DFT results

According to HSE06 hybrid DFT, Sr2Ga2O5 (#61) has a calculated minimum direct band gap of 4.82 eV and a calculated energy gap including spin-orbit interaction of 4.82 eV.
At the r2SCAN meta-GGA level, layered perovskite K2SrTa2O7 shows a B/G of 1.81, a compressional wave velocity of 5.58 km s⁻¹, a transverse speed of sound of 3.15 km s⁻¹, a Debye velocity of 3.50 km s⁻¹, a Debye temperature θD of 429 K and a minimum phonon thermal conductivity of 1.1 W/(m·K).
According to r²SCAN+rVV10, C19H16ClNO3 (#4) has an electron effective mass along b of 6.5 mₑ.
At the r2SCAN meta-GGA level, Sb3O4Cl (#13) shows a C11 of 63.4 GPa, a C12 of 36.7 GPa, a C13 of 14.8 GPa, a C22 of 54.2 GPa, a C23 of 15.0 GPa and a C33 of 102 GPa.
At the r2SCAN meta-GGA level, Nb3P (#86) shows a mean atoms-in-molecules (AIM) charge on Nb of 0.57 e and a mean atoms-in-molecules (AIM) charge on P of -1.71 e.
At the r²SCAN+rVV10 level, Cs3Al2P3 (P21/m) shows an E_f of -0.76 eV atom⁻¹.
At the r2SCAN meta-GGA level, MnPF (P-1) shows an average QTAIM atomic volume of Mn of 11.4 Å3, an average QTAIM atomic volume of P of 22.5 Å3 and an average QTAIM atomic volume of F of 13.9 Å3.
According to r²SCAN+rVV10, BiSb3Te6 (#11) has an energy offset between the first and second valence bands of 0.24 eV.
At the r2SCAN meta-GGA level, Co5Zn (#12) shows a 3d-projected electron count per Co site in the occupied bands of 7.8, an occupied Co 3d band centre relative to EF of -2.87 eV, a 3d-projected electron count per Zn site in the occupied bands of 9.9 and an occupied Zn 3d band centre relative to EF of -7.78 eV.
At the HSE06 hybrid DFT level, Tl2PbSiTe4 (#121) shows a calculated minimum direct band gap of 1.18 eV, a calculated energy gap including spin-orbit interaction of 0.53 eV and a calculated lowest direct bandgap including spin-orbit interaction of 0.67 eV.
According to r2SCAN meta-GGA, BaMnCuAs2 (I-4m2) has a magnetic moment per atom of 0.80 Bohr magnetons per atom.
According to r²SCAN shifted to the HSE06 gap, silver antimony diselenide (AgSbSe2) (#15) has a refractive index extrapolated to infinite wavelength of 4.46, an optical dielectric constant of 19.9, a n at 589 nm of 4.93, a birefringence in the long-wavelength limit of 0.991, a double refraction for 589 nm light of 2.331 and an energy at which direct absorption first reaches 1 per micrometre of 0.51 eV.
According to r2SCAN meta-GGA, MgNi4Sn (#216) has a colour parameter L* of 79, a CIELAB a* (+ red, − green) of 5, a CIE b* of 6 and a chroma in the CIE L*a*b* colour space of 8.
According to r2SCAN meta-GGA, CdGeAsP (#24) has a bulk modulus B of 67 GPa.
At the HSE06 hybrid DFT level, NaBa4Mn2O9 (#150) shows a calculated minimum direct band gap of 0.21 eV.
At the r²SCAN+rVV10 level, Tl3ErBr6 (#5) shows an effective mass mn* for electrons 6° away from [101] of 0.58 mₑ, a conduction-band effective mass along the [10−1] axis of 0.75 mₑ and an electron effective mass along b of 0.87 mₑ.